Al₂BN₃ (Amm2) | optPBE-vdW (remark: doubtful: the cell and its end members may not have kept one structure) | E_mix (ref. BN and AlN, both P6̄m2): 112.5 meV atom⁻¹
Al5BN6 (P-62m) | r2SCAN+rVV10 (remark: doubtful: the cell and its end members may not have kept one structure) | E_mix (ref. BN and AlN, both P6̄m2): 135.2 meV atom⁻¹